r2SCAN+U gives trigonal TlCeMgCl₆ (P-31c) a shortest Mg–Cl bond length of 2.52 Å, a shortest Ce–Cl bond length of 2.77 Å and a shortest Tl–Cl bond length of 3.22 Å.
DFT-r2SCAN gives monoclinic Y₂Ru₂Zn₃ (C2/m) a ρλ along the worst axis of 21.7 ×10⁻¹⁶ Ω m².
r2SCAN+U gives trigonal CsInNpBr₆ (P312) a magnetization M of 0.3 μB/atom.
DFT-r2SCAN predicts that MgPtZn4 (P6/mmm) has a ρλ along the worst axis of 16.8 ×10⁻¹⁶ Ω m².
DFT-r2SCAN predicts that LaFe2GeSi (I4mm) has a germanium 4s occupation number per atom of 1.4, a Ge 4s-band center vs. EF (occupied states) of -8.90 eV, a germanium 4p occupation number per atom of 3.2, a Ge 4p-band center vs. EF (occupied states) of -2.88 eV, a silicon 3p occupation number per atom of 3.1 and a Si 3p-band center vs. EF (occupied states) of -2.99 eV.
r2SCAN+rVV10 gives CaH2Cl6 (C2/c) a me* at 20° from a of 4.4 m0.
DFT-r2SCAN predicts that NdPt3B (P4mm) has a bulk modulus of 186 GPa.
DFT-r2SCAN predicts that cubic BaSrSn (F-43m) has an energy above hull (E_hull) of 68 meV/atom, an E_coh of 3.09 eV/atom, a ρ of 4.09 g/cm3 and a formation energy per atom including spin-orbit coupling of -0.725 eV/atom.